MACE-MPA-0 (machine-learned potential) run on Ca2IrGaN (space group P4/mmm) finished: volume per atom = 19.6 Å³/atom
PET-OMAD-S (machine-learned potential) run on half-Heusler YPtSb finished: isotropic shear modulus μ (Hill approximation) = 52.45 GPa, VRH Young's modulus = 134.8 GPa, second-order elastic constant C11 = 169.9 GPa, second-order elastic constant C12 = 71.99 GPa, second-order elastic constant C44 = 54.91 GPa, Poisson's ratio (Voigt–Reuss–Hill average) = 0.285